First-principles data

* Sc3Ir2Ga4 [C2/m]: r2SCAN spectral reflectance R(λ) at 450 nm 47 %, spectral reflectance R(λ) at 550 nm 48 %, spectral reflectance R(λ) at 633 nm 53 %, spectral reflectance R(λ) at 650 nm 54 %
* PtLaRa₂O₆ [Fm-3m]: r2SCAN spectral reflectance R(λ) at 450 nm 14 %, spectral reflectance R(λ) at 550 nm 13 %, spectral reflectance R(λ) at 633 nm 11 %, spectral reflectance R(λ) at 650 nm 10 %
* Ga₂Pd₃La [P6/mmm]: r2SCAN spectral reflectance R(λ) at 450 nm 43 %, spectral reflectance R(λ) at 550 nm 57 %, spectral reflectance R(λ) at 633 nm 60 %, spectral reflectance R(λ) at 650 nm 60 %
* PdV2Se6 [C2/m]: r2SCAN+rVV10 spectral reflectance R(λ) at 450 nm 44 %, spectral reflectance R(λ) at 550 nm 42 %, spectral reflectance R(λ) at 633 nm 43 %, spectral reflectance R(λ) at 650 nm 44 %
* Sr3Rh2Pd2As4 [P-3m1]: r2SCAN spectral reflectance R(λ) at 450 nm 42 %, spectral reflectance R(λ) at 550 nm 51 %, spectral reflectance R(λ) at 633 nm 46 %, spectral reflectance R(λ) at 650 nm 44 %
* InLa₄Ge₂ [I-42d]: r2SCAN spectral reflectance R(λ) at 450 nm 45 %, spectral reflectance R(λ) at 550 nm 49 %, spectral reflectance R(λ) at 633 nm 48 %, spectral reflectance R(λ) at 650 nm 48 %
* InCo₄Nb [F-43m]: r2SCAN spectral reflectance R(λ) at 450 nm 57 %, spectral reflectance R(λ) at 550 nm 55 %, spectral reflectance R(λ) at 633 nm 57 %, spectral reflectance R(λ) at 650 nm 58 %
* AuPtSr₂ [P4/mmm]: r2SCAN spectral reflectance R(λ) at 450 nm 46 %, spectral reflectance R(λ) at 550 nm 50 %, spectral reflectance R(λ) at 633 nm 51 %, spectral reflectance R(λ) at 650 nm 51 %
* GaAgCu₂ [Pmmn]: r2SCAN spectral reflectance R(λ) at 450 nm 41 %, spectral reflectance R(λ) at 550 nm 71 %, spectral reflectance R(λ) at 633 nm 84 %, spectral reflectance R(λ) at 650 nm 85 %
* Pd4PtAg3 [C2/m]: r2SCAN spectral reflectance R(λ) at 450 nm 57 %, spectral reflectance R(λ) at 550 nm 62 %, spectral reflectance R(λ) at 633 nm 66 %, spectral reflectance R(λ) at 650 nm 66 %
* tricopper antimonide [P6₃/mmc]: r2SCAN spectral reflectance R(λ) at 450 nm 57 %, spectral reflectance R(λ) at 550 nm 68 %, spectral reflectance R(λ) at 633 nm 73 %, spectral reflectance R(λ) at 650 nm 73 %
* Zn₂Pd₉Sb [P4/mmm]: r2SCAN spectral reflectance R(λ) at 450 nm 62 %, spectral reflectance R(λ) at 550 nm 62 %, spectral reflectance R(λ) at 633 nm 65 %, spectral reflectance R(λ) at 650 nm 66 %
* AgRh₂B [R-3m]: r2SCAN spectral reflectance R(λ) at 450 nm 50 %, spectral reflectance R(λ) at 550 nm 53 %, spectral reflectance R(λ) at 633 nm 57 %, spectral reflectance R(λ) at 650 nm 59 %
* GaInScCa [P4mm]: r2SCAN spectral reflectance R(λ) at 450 nm 55 %, spectral reflectance R(λ) at 550 nm 59 %, spectral reflectance R(λ) at 633 nm 56 %, spectral reflectance R(λ) at 650 nm 56 %
* Y2PdPt [P21/m]: r2SCAN spectral reflectance R(λ) at 450 nm 46 %, spectral reflectance R(λ) at 550 nm 45 %, spectral reflectance R(λ) at 633 nm 47 %, spectral reflectance R(λ) at 650 nm 48 %
* Pt₄Mg₄Sc₅ [I4/m]: r2SCAN spectral reflectance R(λ) at 450 nm 47 %, spectral reflectance R(λ) at 550 nm 54 %, spectral reflectance R(λ) at 633 nm 56 %, spectral reflectance R(λ) at 650 nm 57 %